DFT results

| Formula | System | Method | Remark | EC − EF at the interface that the polarisation points away from [eV] | Schottky barrier for electrons ΦBn (P toward the contact) [eV] | Depth of the valence-band maximum below the electrode Fermi level (P away from the interface) [eV] | Hole Schottky barrier height with polarization pointing toward the interface [eV] |
|---|---|---|---|---|---|---|---|
| shorted thin-film capacitor of wurtzite-structured Al₀.₇₅Sc₀.₂₅N(0001) with Si-terminated NiSi₂(111) as top and bottom electrodes | 8 cation planes thick, ordered alloy with zigzag chains of the rarer cation, fluorite-type NiSi2 strained to fit the film, abrupt single-domain model | PBEsol with a finer k-mesh on r2SCAN+rVV10 geometries | the same calculation in HSE06 missed its lab check | 1.90 | 1.78 | 1.61 | 1.73 |
| ZrO₂(001) thin-film capacitor (polar Pca21 phase, SrO-terminated SrVO₃(001) electrodes, short-circuited) | 8 cation planes thick, cubic perovskite SrVO3 strained to fit the film, abrupt single-domain model, polarization counted from cubic fluorite | RPBE on r2SCAN+rVV10 geometries | the same calculation in HSE06 missed its lab check; the electrode is strained by up to 6.3%; sensitive to spin | 1.38 | 1.62 | 2.56 | 2.32 |
| tetragonal-phase (P4mm) BaTiO₃(001) with IrO₂-terminated SrIrO₃(001) top and bottom contacts shorted together | 17 cation planes thick, ending in BaO, cubic perovskite SrIrO3 strained to fit the film, abrupt single-domain model | PBEsol on r2SCAN+rVV10 geometries | the same calculation in HSE06 missed its lab check; a band edge is near the Fermi level in r2SCAN+rVV10, so carriers may spill into the film | 0.67 | -0.03 | 1.13 | 1.83 |
| HfO₂(001) thin-film capacitor (polar Pca21 phase, SrO-terminated SrVO₃(001) electrodes, short-circuited) | 8 cation planes thick, cubic perovskite SrVO3 strained to fit the film, abrupt single-domain model, polarization counted from cubic fluorite | spin-polarized r2SCAN+rVV10 on geometries relaxed without spin | the same calculation in HSE06 missed its lab check; the electrode is strained by up to 7.2%; sensitive to spin | 2.36 | 2.87 | 2.67 | 2.16 |
| wurtzite AlN(0001) film sandwiched between two Pt(110) electrodes under short-circuit boundary conditions | 8 cation planes thick, fcc Pt strained to fit the film, abrupt single-domain model | TASK on r2SCAN+rVV10 geometries | the same calculation in HSE06 missed its lab check; an electrode reconstructed | 4.48 | 4.33 | 1.52 | 1.68 |
| shorted thin-film capacitor of wurtzite-structured Al₀.₆₇Sc₀.₃₃N(0001) with Ti-terminated TiN(111) as top and bottom electrodes | 8 cation planes thick, ordered alloy with zigzag chains of the rarer cation, rock-salt TiN strained to fit the film, abrupt single-domain model, with 1/3 N removed for each outermost cation at its top interface, polarized away from the top interface | HSE06 band edges on the r2SCAN+rVV10 line-up | this method missed its lab check; the electrode is strained by up to 5.6% | 0.77 | 2.15 | 3.53 | 2.15 |
| ferroelectric o-phase (Pca21) ZrO₂ (001) layer between two grounded Ta-terminated TaN (111) contacts | 8 cation planes thick, rock-salt TaN strained to fit the film, abrupt single-domain model, polarization counted from cubic fluorite | PBEsol with a finer k-mesh on r2SCAN+rVV10 geometries | the same calculation in HSE06 missed its lab check; an electrode reconstructed | 0.73 | 1.25 | 3.13 | 2.61 |
| (001)-oriented ferroelectric BaTiO₃ film (P4mm) sandwiched between short-circuited VN(001) electrodes | 17 cation planes thick, ending in TiO2, rock-salt VN strained to fit the film, abrupt single-domain model | HSE06 band edges on the r2SCAN+rVV10 line-up | this method missed its lab check; carriers spilled into the film in r2SCAN+rVV10, so barriers and fields reflect a pinned band edge, not the interface | 0.29 | 0.18 | 3.04 | 3.14 |
| wurtzite GaN(0001) sandwiched between short-circuited Ti(0001) electrodes | 8 cation planes thick, hcp Ti strained to fit the film, single domain | LDA on r2SCAN+rVV10 geometries | the same calculation in HSE06 missed its lab check; an electrode reconstructed; an interface reacted; carriers spilled into the film in r2SCAN+rVV10, so barriers and fields reflect a pinned band edge, not the interface; in GaN, electron barriers came out too high and hole barriers too low | -0.12 | 1.05 | 2.06 | 0.89 |
| a shorted capacitor of polar (Pca21) HfO2 (001) between Si-ended CoSi2(001) electrodes | 8 cation planes thick, fluorite-type CoSi2 strained to fit the film, abrupt single-domain model, polarization counted from cubic fluorite | self-consistent HSE06 on r2SCAN+rVV10 geometries | the same calculation in HSE06 missed its lab check; the electrode is strained by up to 5.6%; a hybrid is unreliable in the metal | 2.30 | 2.21 | 3.81 | 3.90 |
| ferroelectric t-PbTiO₃(001) (P4mm) between (001)-oriented vanadium plates with no voltage across them | 17 cation planes thick, ending in PbO, bcc V strained to fit the film, abrupt single-domain model | RPBE on r2SCAN+rVV10 geometries | the same calculation in HSE06 missed its lab check; the electrode is strained by up to 7.9%; carriers spilled into the film in r2SCAN+rVV10, so barriers and fields reflect a pinned band edge, not the interface | 0.01 | 0.05 | 1.79 | 1.75 |
| zero-bias MIM junction of FE Hf₀.₅Zr₀.₅O₂(001) (Pca2_1) with Al(110) on both sides | 8 cation planes thick, ordered alloy, fcc Al strained to fit the film, abrupt single-domain model, polarization counted from cubic fluorite | TASK on r2SCAN+rVV10 geometries | the same calculation in HSE06 missed its lab check; the electrode is strained by up to 6.9%; an electrode reconstructed | 1.24 | 1.58 | 4.11 | 3.78 |
| a shorted capacitor of polar (Pca21) Hf0.5Zr0.5O2 (001) between Nb-ended NbN(111) electrodes | 8 cation planes thick, ordered alloy, rock-salt NbN strained to fit the film, abrupt single-domain model, polarization counted from cubic fluorite | PBEsol on r2SCAN+rVV10 geometries | the same calculation in HSE06 missed its lab check; an electrode reconstructed; a band edge may be pinned at the Fermi level | 0.79 | 0.30 | 3.24 | 3.73 |
| ferroelectric o-phase (Pca21) Hf₀.₅Zr₀.₅O₂ (001) layer between two grounded Ti-terminated TiN (111) contacts | 8 cation planes thick, ordered alloy, rock-salt TiN strained to fit the film, abrupt single-domain model, polarization counted from cubic fluorite, with 1/2 F added for each outermost cation at its top interface, polarized away from the top interface | RPBE on r2SCAN+rVV10 geometries | the same calculation in HSE06 missed its lab check | 0.49 | 0.47 | 3.64 | 3.66 |
| wurtzite AlN(0001) film sandwiched between two Ni(111) electrodes under short-circuit boundary conditions | 8 cation planes thick, fcc Ni strained to fit the film, abrupt single-domain model | HSE06 band edges on the r2SCAN+rVV10 line-up | this method missed its lab check | 3.03 | 3.26 | 2.64 | 2.41 |
| ferroelectric t-PbTiO₃(001) (P4mm) between (001)-oriented platinum plates with no voltage across them | 17 cation planes thick, ending in TiO2, fcc Pt strained to fit the film, abrupt single-domain model, with Zr in place of all the outermost cations at its top interface, polarized toward the top interface | RPBE on r2SCAN+rVV10 geometries | the same calculation in HSE06 missed its lab check; a band edge is near the Fermi level in r2SCAN+rVV10, so carriers may spill into the film | 0.90 | 1.59 | 0.91 | 0.22 |